Calculated properties

Ga-site Zn (3-fold site) in Ga2CS (space group Cm, no. 8) (under +3.6% of biaxial strain in the (10-10) plane (on the ordered crystal's own axes), 1 in 16) was studied in GGA-PBEsol (remark: doubtful), where its total spin moment per cell equals 0.259 Bohr magnetons and its largest local spin magnetic moment μ_spin equals 0.023 Bohr magnetons.
Within WC, O-site N (next to 3 Cd and 1 Zn) in CdZnO2 (space group P3m1, no. 156) (under -2.4% of biaxial strain in the (0001) plane (on the ordered crystal's own axes), 25% N) (remark: doubtful: the moment doesn't fit the electron count, so bands are partly filled on this k-mesh) is found to have a total spin moment per cell of 0.802 Bohr magnetons and a largest local spin magnetic moment μ_spin of 0.269 Bohr magnetons.
The (010) surface of WP2 (space group Cmc21) (22.3 Å film) was studied in PET-OMAD-S (machine-learned potential), where its surface energy γ equals 1.46 J m⁻².
Within DFT-LDA, rock salt niobium(IV) carbide(001) surface (4.4 Å film) is found to have an average nearest-neighbor distance ⟨dNN⟩ of 2.114 Å, a vertical distance between the film's topmost and bottommost nuclei of 2.215 Å and a shortest interatomic distance of 2.114 Å.
Within revTPSS, the (110) surface of NaNO2 (space group Imm2) (9.1 Å film) is found to have a VBM depth below vacuum of 5.74 eV.
Within DFT-LDA, Al-site Ga in Sc2AlN3 (space group P21/m, no. 11) (1 in 4) is found to have a lattice parameter along the a axis of 4.380 Å, a unit cell dimension b of 4.354 Å, a unit-cell edge length c of 6.757 Å, a mean dopant–neighbour distance over the 6 closest atoms of 2.181 Å and a change in cell volume per atom of 0.782 %.
Within GGA-PBEsol, fct PtFe(110) surface (5.7 Å film) is found to have a surface energy γ of 2.54 J m⁻².
The (10-10) face of nickeline (nickel arsenide) (space group P63/mmc, no. 194) (12.6 Å film) was studied in GGA-PBE, where its density of electronic states g(E) within roughly 0.2 eV on either side of the Fermi level equals 0.634 states/eV per atom.
Within MACE-MPA-0 (machine-learned potential), NiAl4 (space group R-3m, no. 166) is found to have a ΔHf of -0.18 eV atom⁻¹.
zinc silicon nitride (space group R3m, no. 160) (under -1.2% of biaxial strain in the (0001) plane (on the ordered crystal's own axes)) was studied in GGA-PBEsol, where its lattice parameter along the a axis equals 3.022 Å and its unit-cell edge length c equals 15.59 Å.
La2TaSbO8 (space group Cm, no. 8) was studied in SevenNet-0 (machine-learned potential), where its ΔHf equals -2.85 eV atom⁻¹.
Within GGA-PBEsol, Zn-site Al in Mg3ZnO4 (space group Pmm2, no. 25) (under +0.75% of biaxial strain in the (010) plane ({0001} on the underlying hexagonal axes), 1 in 4) is found to have a calculated largest spacing between adjacent energy levels near the Fermi level of 1.967 eV and a calculated highest occupied to lowest unoccupied eigenvalue gap of 0.000 eV.